compound; symmetry; system; theory; remark; heat of formation [eV/atom]
SnSb2Te4; -; 2D form; PET-OMat-S (machine-learned potential); -; -0.18
HfZrN2; P3m1; -; DFT (PBE); -; -1.76
trigonal TiSi2C2Sn; P3m1; -; DFT (PBE); doubtful: it includes the strain energy of another functional's geometry; 0.14
rhombohedral sodium lanthanum telluride (NaLaTe2); R-3m; -; MACE-MPA-0+D3(BJ) (machine-learned potential); -; -1.40
LuS2; P4/nmm; -; SevenNet-l3i5 (machine-learned potential); -; -1.61
trigonal MoSnS2Se2; P3m1; -; DFT (PBEsol); doubtful: it includes the strain energy of another functional's geometry; -0.38
rhombohedral bismuth iron oxide (BiFeO3); R3m; -; DFT (PBEsol); doubtful: it includes the strain energy of another functional's geometry; -1.22
hexagonal ordered InSe0.5S0.5; P6_3mc; -; PBEsol+D3; -; -0.58
rhombohedral ordered ZnSe0.5Te0.5; R-3m; -; DFT-LDA; -; -0.27
trigonal ZrSi3C2Ge2; P3m1; -; DFT (PBEsol); -; 0.02
NiAs-type TiAs; -; -; DFT (PBEsol); doubtful: it includes the strain energy of another functional's geometry; -0.96
orthorhombic ordered Si0.1Ge0.9; Imm2; -; PBE+SOC; doubtful: it includes the strain energy of another functional's geometry; 0.02